First-principles data

[r2SCAN+rVV10] SeS2 (space group P1) (remark: has imaginary modes): min. phonon freq. (imag. as negative) = -32 cm^-1, upper limit of the phonon spectrum = 463 cm^-1